Q: What does DD-PBE0 on HSE06 geometries give for Cu on Ga's site in wurtzite GaN (P63mc) (charge 0, spin 1, about Cs symmetry, nucleus: Ga with 4 N at 1.94 to 1.95 Å, 3.23 Å from the atom with the most spin, mean of 2 alike) (remark: the isotropic part lacks core polarization)?
A: The A_iso(⁶⁹Ga) is -23.6 MHz and the anisotropic part (A∥ − a_iso)/2 of the ⁶⁹Ga hyperfine interaction is -0.69 MHz.

Q: What does HSE06 give for the Al(Zn)–O(i) center in indium gallium zinc oxide (P2/m) (Ga and Zn ordered in rows, charge 0, spin 1/2, about C1 symmetry, nucleus: Ga with 5 O at 1.82 to 2.18 Å, 1.82 Å from the atom with the most spin) (remark: this charge is never the stable one; the isotropic part lacks core polarization)?
A: The A_iso(⁶⁹Ga) is -67.4 MHz and the anisotropic part (A∥ − a_iso)/2 of the ⁶⁹Ga hyperfine interaction is 1.25 MHz.

Q: What does HSE06 give for the Si(Ga)–O(i) center in monoclinic gallia (charge 0, spin 1/2, on the Ga site with 4 O at a mean 1.84 Å, about C1 symmetry, nucleus: Ga with 6 O at 1.93 to 2.10 Å, 2.49 Å from the atom with the most spin) (remark: this charge is never the stable one; the isotropic part lacks core polarization)?
A: The A_iso(⁶⁹Ga) is -37.0 MHz and the anisotropic part (A∥ − a_iso)/2 of the ⁶⁹Ga hyperfine interaction is -1.46 MHz.